Crystal  Symmetry  Functional  Shear modulus G [GPa]  Young's modulus [GPa]
Ti₈Ru₈Ir₈Ga₇Si  F4̄3m, no. 216  DFT (r2SCAN)  107  281